Q: What does DFT (r2SCAN) give for La4Pt3Cu (Pmm2)?
A: The elastic constant (C11) is 104 GPa, the elastic constant (C12) is 59.9 GPa, the elastic constant (C13) is 64.8 GPa, the elastic constant (C22) is 99.4 GPa, the elastic constant (C23) is 75.1 GPa and the elastic constant (C33) is 91.7 GPa.

Task: estimate the DFT (r2SCAN) result for HfTiZn (I4mm).
Answer: quadrupole coupling size (Ti) 0.915 MHz, highest NQR line (Ti) 0.196 MHz, field gradient Vzz (Zn) -1.49 ×10²¹ V/m², field gradient's asymmetry (Zn) 0.00, quadrupole coupling size (Zn) 4.39 MHz and highest NQR line (Zn) 1.32 MHz

Q: What does DFT (r2SCAN) give for GdAg2 (I4/mmm)?
A: The energy of formation is -0.25 eV/atom.

Q: What does r2SCAN+rVV10 give for C13H13N3O3 (P-1)?
A: The energy of formation is -0.10 eV/atom.

Task: estimate the r2SCAN+rVV10 result for BaSb2O4 (C2/m).
Answer: shear modulus 9.2 GPa, Young's modulus 24.5 GPa, Poisson ratio 0.33, density 5.11 g/cm³, hydrostatic bulk modulus 20.3 GPa and universal anisotropy index 8.6

Task: estimate the DFT (r2SCAN) result for PtGaF6 (P-1).
Answer: mean spins with what they induce (Pt) 1 μB

Task: estimate the DFT (r2SCAN) result for AgIr4S8 (C2/m).
Answer: mean Bader basin volume (Ag) 22.9 Å³, mean Bader basin volume (Ir) 15.5 Å³ and mean Bader basin volume (S) 17.9 Å³

Task: estimate the DFT (r2SCAN) result for Cr4AuGaC2 (P-6m2).
Answer: electrons per atom (filled shells, Ga 4p) 2.2, band centre from the Fermi level (filled shells, Ga 4p) -3.36 eV, electrons per atom (filled shells, C 2p) 3.3 and band centre from the Fermi level (filled shells, C 2p) -4.52 eV